First-principles data

According to PBE0@PBE, Cs2FI (R-3m, no. 166) (pressurized to 1.5 GPa) has a calculated energy band gap of 5.42 eV.
According to DFT (LDA), GaAlN2 (P3m1, no. 156) has a calculated energy band gap of 3.17 eV.
According to DFT-PBEsol, K2Na3Br5 (I4/mmm, no. 139) (using the K2Na3Cl5 cell parameters) has a calculated energy band gap of 4.43 eV.
According to DFT-PBEsol, Ti2MoN3 (P-3m1) (at 1.5 GPa) has a relative change in volume ΔV/V0 of -0.456 %.